[PBEsol] Bi₃TeSe₃ [No. 11], Sb incorporated on the Bi sublattice (next to 4 Se and 2 Te), 1 of 12 replaced: substitution energy = 0.22 eV
[PBEsol] ScRhAu2 [P4/mmm], Hf substituting for Sc, 1 in 8: substitution energy = 0.62 eV
[r2SCAN] A15 V₃Co, Zn incorporated on the vanadium sublattice, 1 of 24 replaced: substitution energy = 0.81 eV
[PBEsol] In6GaP4As3 [Cm], Ge substituting for As (next to 4 In), 1 in 9: substitution energy = 1.15 eV
[PET-OMat-S (machine-learned potential)] SrBiAs [No. 15], K incorporated on the Sr sublattice, 1 of 10 replaced: substitution energy = 1.41 eV
[r2SCAN] LaZnAl₂Si [No. 107], Sr incorporated on the La sublattice, 1 of 9 replaced: substitution energy = 0.72 eV
[r2SCAN+SOC] VCuAl [P4/nmm], W substituting for V, 1 in 8: substitution energy = 0.38 eV
[PET-OMat-S (machine-learned potential)] ZrPt6Sn [P4/mmm], Ga substituting for Sn, 1 in 4: substitution energy = -0.34 eV
[PET-OMat-S (machine-learned potential)] YNi₃Cu₂ [No. 191], Co incorporated on the Ni sublattice, 1 of 18 replaced: substitution energy = 0.50 eV
[MS0] AuGaSe2 [P42/m], P substituting for Se, 1 in 16 (remark: doubtful: it includes the strain energy of another functional's geometry): substitution energy = 1.69 eV
[PBEsol] tetragonal Mg₂TiO₄, vanadium incorporated on the Mg sublattice (6-fold site), 1 of 8 replaced: substitution energy = 1.66 eV
[OFR2] Ba₅Al₅Sn [No. 187], Cd incorporated on the Sn sublattice, 1 of 4 replaced (remark: doubtful: it includes the strain energy of another functional's geometry): substitution energy = 1.69 eV
[r2SCAN+rVV10] K2PdF6 [P-3m1], Cu substituting for Pd, 1 in 6: substitution energy = 1.27 eV
[PET-MAD-S 1.6 (machine-learned potential)] rocksalt InAs, Ir incorporated on the In sublattice, 1 of 16 replaced: substitution energy = 0.24 eV
[WC] Ga₃AlN₂P₂ [No. 156], O incorporated on the N sublattice (next to 1 Al and 3 Ga), 1 of 8 replaced (remark: doubtful: it includes the strain energy of another functional's geometry): substitution energy = -1.53 eV
[PBEsol] Ca₂AuGe₂ [No. 12], Ti incorporated on the Ca sublattice (11-fold site), 1 of 12 replaced: substitution energy = 1.62 eV
[r2SCAN] ordered GaP₀.₇₅As₀.₂₅ [No. 36], Si incorporated on the As sublattice, 1 of 4 replaced: substitution energy = 1.76 eV
[mBEEF] Hf2InC [R3m], Nb substituting for Hf (site 1 of 2), 1 in 14 (remark: doubtful: it includes the strain energy of another functional's geometry): substitution energy = 0.61 eV
[HSE06] HfSn₃S₅Se₃ [No. 8], I incorporated on the Se sublattice (site 2 of 3), 1 of 6 replaced (remark: doubtful: it includes the strain energy of another functional's geometry): substitution energy = 0.39 eV
[PET-OMAD-S (machine-learned potential)] CaPd₆Bi [No. 123], Sr incorporated on the Ca sublattice, 1 of 4 replaced: substitution energy = 0.65 eV
[HSE06] Ti₃TaGa₂C₂ [No. 156], Cl incorporated on the C sublattice (next to 6 Ti), 1 of 8 replaced (remark: doubtful): substitution energy = 2.27 eV
[SevenNet-l3i5 (machine-learned potential)] Ta2FeB2 [P4/mbm], C substituting for B, 1 in 12: substitution energy = 1.55 eV
[MACE-MPA-0 (machine-learned potential)] Zr₂Pt₂SSe₇ [No. 156], Bi incorporated on the Se sublattice (site 3 of 7), 1 of 21 replaced (remark: doubtful: it includes the strain energy of another functional's geometry): substitution energy = 2.15 eV
[HSE06] TiMoNi₄Si₉ [No. 8], Co incorporated on the Ni sublattice (site 4 of 4), 1 of 12 replaced: substitution energy = -0.23 eV
[PBEsol] YMn₇O₁₂ [No. 204], Pb incorporated on the Mn sublattice (4-fold site), 1 of 14 replaced (remark: not the ground state): substitution energy = 1.93 eV
[HSE06] HfTa₂Nb₃C₆ [No. 156], N incorporated on the C sublattice (site 5 of 6), 1 of 24 replaced (remark: doubtful: it includes the strain energy of another functional's geometry): substitution energy = -0.91 eV
[MACE-MPA-0 (machine-learned potential)] layered perovskite Sr₂RuO₄ [No. 139], Na incorporated on the Sr sublattice, 1 of 10 replaced: substitution energy = 2.73 eV
[HSE06] chalcopyrite ZnSnAs2 [I-42d], Te substituting for Zn, 1 in 8 (remark: doubtful): substitution energy = 4.03 eV
[WC] KNaTl2O2 [Cm], Zn substituting for Tl (site 1 of 2), 1 in 12 (remark: doubtful: it includes the strain energy of another functional's geometry): substitution energy = 0.30 eV
[LDA] W₂Ru₅Co [No. 38], Mo incorporated on the W sublattice (site 1 of 2), 1 of 8 replaced (remark: doubtful: it includes the strain energy of another functional's geometry): substitution energy = 0.03 eV
[LDA] SrH4O2Cl2 [C2/c], S substituting for Cl, 1 in 8 (remark: doubtful: it includes the strain energy of another functional's geometry): substitution energy = 3.36 eV
[PBEsol] Zr3Ga5 [Cmcm], Ti substituting for Zr (9-fold site), 1 in 12: substitution energy = 0.43 eV